At the RPBE//rev-vdW-DF2 level, the reaction Rh(acac)(cod)* → Rh(cyclo[CH2CH2CHCHCH2CHCHCH])(acac)* + H* on Rh(111) precovered with 3.8 NH per nm² (1.57 nm² cell, acac: acetylacetonate, cod: 1,5-cyclooctadiene) shows a transition-state energy relative to that on the clean surface, both referenced to the gas phase of 1.16 eV.
At the r2SCAN+rVV10//rev-vdW-DF2 level, the reaction Ru(tmm)(CO)3* → Ru(CH2C(CH)CH2)(CO)3* + H* on Ru(0001) precovered with 3.1 tmm per nm² (1.59 nm² cell, tmm: trimethylenemethane) (remark: the same calculation in rev-vdW-DF2 missed its lab check on clean surfaces' barriers; it binds differently on the clean surface) shows a transition-state energy relative to that on the clean surface, both referenced to the gas phase of 3.80 eV.
According to r2SCAN+rVV10//rev-vdW-DF2, the reaction Ir(acac)(CO)2* + O* → Ir(CH3C(O)CC(CH3)O)(CO)2* + OH* on Ir(111) precovered with 5.0 O per nm² (1.61 nm² cell, acac: acetylacetonate) (remark: the same calculation in rev-vdW-DF2 missed its lab check on clean surfaces' barriers; the clean surface's cell may differ in width) has a transition-state energy relative to that on the clean surface, both referenced to the gas phase of 0.93 eV.
According to RPBE//rev-vdW-DF2, the reaction Mo((CH3)3CN)2(N(CH3)2)2* → Mo(CH3C(CH2)(CH3)N)((CH3)3CN)(N(CH3)2)2* + H* on Mo(110) precovered with 14.3 Zn per nm² (surface cell area 1.75 nm²) (remark: it binds differently on the clean surface) has a transition-state energy relative to that on the clean surface, both referenced to the gas phase of 3.25 eV.
At the r2SCAN+rVV10//rev-vdW-DF2 level, the reaction Ni(acac)2* → Ni(CH3C(O)CC(CH3)O)(acac)* + H* on Al/Ni-terminated NiAl(110) precovered with 7.3 CH3 per nm² (1.64 nm² cell, acac: acetylacetonate) (remark: the same calculation in rev-vdW-DF2 missed its lab check on clean surfaces' barriers; it binds differently on the clean surface) shows a transition-state energy relative to that on the clean surface, both referenced to the gas phase of 1.15 eV.
According to r2SCAN+rVV10//rev-vdW-DF2, the reaction H2O* + O* → 2 OH* on Si-terminated tetragonal MoSi2(112) precovered with 14.5 O per nm² (surface cell area 1.24 nm²) (remark: the same calculation in rev-vdW-DF2 missed its lab check on clean surfaces' barriers; the layer has a lower arrangement that the search missed; the surface itself rearranges; the layer rearranges into a lower form than its reference; may include a further rebuilding of the surface) has a transition-state energy relative to that on the clean surface, both referenced to the gas phase of -0.42 eV.
According to r2SCAN+rVV10//rev-vdW-DF2, the reaction SiH4* → SiH3* + H* on Si-terminated C54-TiSi2(111) precovered with 7.3 Cl per nm² (1.36 nm² cell) (remark: the same calculation in rev-vdW-DF2 missed its lab check on clean surfaces' barriers; the layer has a lower arrangement that the search missed; the surface itself rearranges; counts from the reactant's rearranged layer; the top may be too high, as its layer is in a higher form than the reactant's; may include a further rebuilding of the surface; the clean surface's value is doubtful; it binds differently on the clean surface) has a transition-state energy relative to that on the clean surface, both referenced to the gas phase of 0.71 eV.
At the optB88-vdW//rev-vdW-DF2 level, AlH(CH3)2_ad → AlH(CH3)_ad + CH3_ad on CuAl2(001) (θ phase, Al-terminated, 2.2 preadsorbed acac/nm²) (1.83 nm² cell, acac: acetylacetonate) (remark: the same calculation in rev-vdW-DF2 missed its lab check on clean surfaces' barriers; the layer has a lower arrangement that the search missed; the surface itself rearranges; counts from the reactant's rearranged layer; the clean surface's cell may differ in width) shows a transition-state energy relative to that on the clean surface, both referenced to the gas phase of -0.10 eV.